DFT results

When the recoil ejection of F from the surface of bare p(2×2) buckled-dimer (100) surface of silicon modified by adding 10.2 fluorine atoms per square nanometer (outermost F coordinated to 1 Si of the surface, kicked straight out along the normal, lateral cell area 1.18 nm², 0 K) is calculated with r²SCAN molecular dynamics (remark: this method missed its lab check on differences between elements' cohesive energies), the minimum recoil energy for ejection is 6.73 eV and the threshold recoil energy divided by the unrelaxed removal energy is 1.17.